Computed values

* TNSe, sheet: r²SCAN work function 5.1 eV
* Cr2WMoN4 (P3m1), -2% biaxial strain parallel to (0001): SevenNet-l3i5 (machine-learned potential) E_strain 15.74 meV atom⁻¹, average in-plane stress (tensile positive) -13.82 GPa
* Mn2IrCo (C2/m), +2% biaxial strain in the (001) plane: PET-OMat-S (machine-learned potential) (remark: not the ground state) E_strain 4.723 meV atom⁻¹, average in-plane stress (tensile positive) 2.899 GPa
* ZrNbN2 (Imma): PBE mean atomic volume 12 Å^3/atom